Calculated properties

* tetragonal Ti2ZrSnO8 [No. 82]: WC (remark: doubtful: the cell and its end members may not have kept one structure) E_mix (ref. TiZrO4 and TiSnO4, both I41/a) 1.394 meV per atom